Computed values

initially clean bixbyite In2O3(111) with 13.5 adsorbed H atoms per nm² (cell area 1.78 nm²) was studied in RPBE//r2SCAN+rVV10 (remark: a rebuilt layer, which a real surface needn't reach; electrons probably enter the slab's conduction band, so it's sensitive to the cell and method), where its change in vacuum level on surface modification, aligned to the potential in the slab interior equals -0.54 eV. Within transition-state theory on r2SCAN-D4//PBE0-D3(BJ) with Lindemann falloff, the gas-phase reaction Nb((CH3)3CN)(N(CH3)2)3 → Nb((CH3)3CN)(CH3NCH2)(N(CH3)2) + HN(CH3)2 (remark: the same calculation in ωB97M-V missed its lab check on main-group rates; the saddle lies below the separated products) is found to have a decadic logarithm of the maximum rate coefficient in s⁻¹ at 300 °C in 100 Pa of N2 of -2.1. the gas-phase reaction InMe2(nBu) → InHMe2 + C4H8 (C4H8: 1-butene) was studied in r2SCAN-D4//PBE0-D3(BJ) (remark: not checked against measurements), where its ΔrH(298 K) equals 94.6 kJ mol⁻¹. Within r2SCAN ΔSCF on r2SCAN+rVV10 geometries, an N atom (in C10H24N3W; bonded to 2 C and W) of the adsorbed product of the step O-H* + W(NtBu)2(NMe2)2 → O-W(NtBu)2(NMe2)* + HNMe2 on OH-terminated α-cristobalite SiO2(101) bearing 4.9 single Si–OH groups per square nanometer (adsorbed at a surface density of 0.61 × 10¹⁴ per cm²) (remark: its lab check passed, but had no case like this; the product may have lower forms) is found to have a N 1s binding energy (referenced to the vacuum level of the adsorbate-free surface, calibrated to one measured line) of 404.09 eV.